Simulation summary

When interstitial K (K$_{i}$) in zinc-blende AlAs is calculated with HSE06, the distance from the K atom to its nearest neighbour, Al (charge +1) is 2.70 Å.